Computed values

Calculations on a neutral Si-site vacancy (next to 4 Si) in tetragonal Sn3Si5 (#121) (simulation box of 40 atoms) with WC yield a calculated HOMO-LUMO gap of 0.000 eV.

With HSE06, we obtain for a substitutional Ag impurity at the Cu site in monoclinic GeCu2O4 (#15) (1/8 substitution) (remark: doubtful: it includes the strain energy of another functional's geometry) a ΔE_sub of 2.18 eV.

With r²SCAN, we obtain for F substituting for O (4-fold site) in Cu2ZnSiO4 (C2/m) (1 in 16) a unit cell dimension a of 11.46 Å, a b of 2.794 Å, a c lattice constant of 5.252 Å, a mean dopant–neighbour distance over the 4 closest atoms of 2.092 Å and a relative change in volume per atom of 0.756 %.

With rev-vdW-DF2, we obtain for CsLiI2 (P4/nmm) a harmonic mean of the directional hole effective masses of 0.638 m_0, an elastic constant C11 of 19.59 GPa, an elastic constant C12 of 19.72 GPa, an elastic constant C13 of 3.65 GPa and an elastic constant C33 of 28.34 GPa.

Calculations on a neutral native Al interstitial in rhombohedral In3Al5P8 (#160) (simulation box of 48 atoms) with r²SCAN yield a maximum atomic displacement in the host lattice of 0.212 Å.

With r²SCAN, we obtain for a (100) thin film of MgYAl4 (thickness ≈ 9 Å, indexed as {11-20} in the underlying hexagonal cell, Ag substituted for the outermost Mg) an electronic density of states near the Fermi level (within about 0.2 eV) of 0.484 states/eV per atom.

With PBEsol, we obtain for a neutral Ge-site vacancy (next to 2 Si and 2 Sn) in orthorhombic SnGe2Si7 (#44) (50-atom cell, μ_i = μ_i(pure element)) an energy of formation of 1.56 eV.

Calculations on a (110)-oriented surface of tetragonal Sc4ZrRu5 (#123) (4.5 Å thin film) with HSE06 yield an electronic density of states near the Fermi level (within about 0.2 eV) of 0.630 states/eV per atom.